Calculated properties

| Formula | Symmetry | Method | Result |
|---|---|---|---|
| orthorhombic La2Zn2In | Cmmm | DFT (r2SCAN) | mean Bader charge on lanthanum atoms 1.25 e; mean Bader charge on zinc atoms -0.73 e; mean Bader charge on indium atoms -1.05 e |
| trigonal Ra3Te2Se | P-3m1 | r2SCAN+rVV10 shifted to the HSE06 gap | ordinary index no at 589 nm (E ⊥ c) 2.41; refractive index along the c axis at 589 nm 2.42 |
| triclinic Na4ZnP6O18·6H2O | P-1 | DFT (r2SCAN) | atomic volume 11.1 Å^3/atom |
| tetragonal Ba2SrCu2HgO6 | P4/mmm | r2SCAN+U | oxygen 2p occupation number per atom 5.3; band center ε_2p − E_VBM of occupied O states -2.45 eV |